Simulation summary

amorphous InGaZnO4, Ga atom (bonded to 6 O; to 5 O without the defect; 3.42 Å from the defect) at interstitial H (charge -1; as a hydroxyl; nearest metals Ga at 2.3 Å, In at 2.4 Å, Ga at 2.4 Å, Ga at 2.6 Å and In at 3.0 Å) by HSE06 on r2SCAN geometries (remark: such values missed their lab check; a learned potential made the glass; metals trap two of the electrons, and in HSE06 such forms are almost never as stable as charge +1; includes a lasting rearrangement of the glass) => C_Q(⁷¹Ga) -19.3 MHz